HSE06 gives orthorhombic CrAlO$_2$Cl$_2$ [Pmm2] (-1.5% uniaxial strain along [010]) a largest spin moment on one atom of 2.926 μB. r²SCAN predicts that tetragonal ZrVTe$_8$ [P422] has a density of states within about 0.2 eV of the Fermi level of 0.225 states/eV per atom, a spin polarisation near the Fermi level of 12.71 % and a largest spin moment on one atom of 1.407 μB. r²SCAN gives alpha-LiAlO2 [R-3m] (+2.4% biaxial strain in the (0001) plane) a mean electronic relative permittivity of 2.951. PBE predicts that hexagonal Pt$_4$GeSi [P-6m2] has a density of states within about 0.2 eV of the Fermi level of 0.451 states/eV per atom. PBE predicts that monoclinic silver plumbite (Ag$_2$PbO$_2$) [C2/c] (-1% uniaxial strain along [100]) has a longest distance from Pb to its first shell of neighbours of 2.487 Å and a mean transverse strain of 0.389 %. r²SCAN gives ScAsO4 [I41/a] (remark: doubtful: it includes the strain energy of another functional's geometry) an energy of formation of -2.5 eV per atom. PBE predicts that TmNi9Sn2 [P4/mbm] has a lattice constant a of 8.171 Å and a lattice constant c of 4.854 Å. HSE06@PBE gives trigonal In$_3$GaTe$_2$Se$_2$ [P3m1] (+0.8% biaxial strain in the (0001) plane) (remark: doubtful: the step to a band edge, which was taken from another method's bands, may not hold here) a computed band gap of 0.0 eV. LDA gives a two-dimensional crystal of hafnium pentatelluride (HfTe$_5$) (remark: doubtful: it includes the strain energy of another functional's geometry) an energy of formation of -0.4 eV per atom. PBE predicts that orthorhombic tridymite (SiO2) [C2221] (+0.8% uniaxial strain along [100]) has a longest distance from O to its first shell of neighbours of 1.626 Å and a mean transverse strain of 0.091 %. PET-OMat-S (machine-learned potential) predicts that orthorhombic Ni$_5$AuSn$_2$ [Amm2] (remark: without LO-TO splitting) has a top optical phonon of 234 cm⁻¹. PET-MAD-S 1.6 (machine-learned potential) gives ReMoO6 [Cmmm] (+0.75% biaxial strain in the (100) plane) a volume of 15 Å³ per atom.